GGA-PBEsol gives Re at the Σ9 symmetric tilt boundary with GB plane (221) and tilt axis [1-10] in bcc Mo (Γ = 1/0.89 atoms/nm²) (remark: the same calculation in r2SCAN missed its lab check) a segregation energy from a substitutional site in bulk Mo (negative if bound) (most stable site) of -0.48 eV.